According to DFT-r2SCAN, orthorhombic MnTaB in Cmcm, No. 63 has a highest magnetic moment on any atom of 3.31 μ_B, a magnetization of 0.00 T, a spin polarization ratio at the Fermi energy (absolute value) of 0.0 % and an energy gain of the FM state over the most stable alternative spin configuration of -45 meV per magnetic atom.
At the r²SCAN+rVV10 level, orthorhombic lithium metathiogermanate in Cmc2₁, No. 36 shows a V/N of 20.1 Å³ per atom.
At the DFT-PBE level, trigonal AlLi₇Si in P3m1, No. 156 shows a mass density of 1.21 g/cc, a formation energy with respect to competing phases of 29 meV per atom, a cohesive energy of the solid of 2.29 eV/atom and an electronic density of states at the Fermi level N(EF) of 0.31 per eV per atom.
At the DFT-r2SCAN level, LaCeNi4As4 in P4/mmm shows a V/N of 17.0 Å³ per atom.
At the r²SCAN+rVV10 level, cubic Cu₃TlO₄ in Fm-3m, No. 225 shows a V/N of 12.3 Å³ per atom.
At the DFT-HSE06 level, tetragonal Ti₂Lu₂O₅Se₂ in I4/mmm, No. 139 shows a computed lowest direct bandgap of 1.25 eV.
At the DFT-HSE06 level, LaSnSbO6 in P6322 shows a computed electronic band gap of 4.92 eV.
At the r²SCAN+U level, triclinic Fe₃Li₅Si₂O₁₀ in P-1, No. 2 shows a highest magnetic moment on any atom of 3.93 μ_B, a magnetization of 0.00 T and an energy gain of the FM state over the most stable alternative spin configuration of -77.3 meV per magnetic atom.
According to DFT-r2SCAN, rhombohedral W₃VC₄ in R3m, No. 160 has a V/N of 10.1 Å³ per atom.
According to r²SCAN+U, tetragonal Mn₁₉PbO₂₀ in I4/m, No. 87 has a V/N of 11.3 Å³ per atom.
Experiment gives CuF2 (P21/c) a formation enthalpy of -549.2 kJ/mol (298 K). At the r²SCAN+D4 level, monoclinic copper(II) fluoride shows a formation enthalpy of -1.83 eV/atom.
According to r²SCAN+rVV10, monoclinic potassium dithiomolybdate in C2/c, No. 15 has a V/N of 22.4 Å³ per atom.